{"compound": "MgZnW2O8", "space_group": "P2", "system": "+3% biaxial strain in the (001) plane", "method": "GGA-PBE", "maximum first-shell W–neighbour separation r_max [angstrom]": 2.187, "lattice strain perpendicular to the (001) planes [%]": -2.008}
{"compound": "trigonal selenium", "system": "-0.8% uniaxial strain along [11-20]", "method": "PBE+D3(BJ)", "cell parameter a [angstrom]": 4.040, "lattice constant c [angstrom]": 5.153, "ρ [g/cm^3]": 5.430, "mean distance to the closest neighbouring atom [angstrom]": 2.448, "d_min(Se–first shell) [angstrom]": 2.448, "maximum first-shell Se–neighbour separation r_max [angstrom]": 2.449, "observed": "unstrained Se (grey, P3121): density 4.8 g/cm³ (298 K); unstrained Se (hexagonal, P3121): a = 4.366, c = 4.959 Å (298 K)"}
{"compound": "MgZnSi4O10", "space_group": "Amm2", "method": "r²SCAN", "mean atomic volume [Å³/atom]": 9.5}
{"compound": "NbMoN2", "space_group": "Pmm2", "system": "-1.2% biaxial strain in the (001) plane", "method": "GGA-PBE", "mean atomic volume [Å³/atom]": 10.4}
{"compound": "CdHgS2", "space_group": "R3m", "system": "+2.4% biaxial strain in the (0001) plane", "method": "PET-OMAD-S (machine-learned potential)", "energy relative to the unstrained structure [meV per atom]": 8.361, "average in-plane stress (tensile positive) [GPa]": 2.263}
{"compound": "Pb2SnTiS6", "space_group": "Amm2", "method": "GGA-PBE", "electron effective mass [m₀]": 1.13}
{"compound": "LiGaNb2O6", "space_group": "Pmm2", "system": "at 8 GPa", "method": "r²SCAN", "cell parameter a [angstrom]": 2.986, "unit-cell edge length b [angstrom]": 9.319, "lattice constant c [angstrom]": 3.968, "ρ [g/cm^3]": 5.389, "mean distance to the closest neighbouring atom [angstrom]": 1.871, "average Ga-site bond length (4 nearest neighbors) [angstrom]": 1.830}
{"compound": "HgBa2Ca2Zn3O8", "space_group": "P4/mmm", "system": "+1.6% uniaxial strain along [100]", "method": "r²SCAN", "average DOS within approximately ±0.4 eV of the Fermi level [states/eV per atom]": 0.118}